First-principles data

Task: estimate the r²SCAN+rVV10 result for PtIn2Se5 (P-3m1).
Answer: mean atomic volume 23.4 Å3/atom

Q: What does r²SCAN+rVV10 give for In2SiTe5 (C2)?
A: The shear modulus G is 13 GPa and the modulus of elasticity is 33 GPa.

Q: What does r²SCAN+rVV10 give for Bi₂SnS₅ (C2/m)?
A: The mass per unit volume is 5.98 g/cm^3, the ΔE vs. competing phases is 17 meV atom⁻¹ and the cohesive energy Ec is 3.46 eV/atom.

Q: What does r²SCAN+rVV10 give for PdH (Fm-3m)?
A: The magnetization M is 0.00 μB per atom.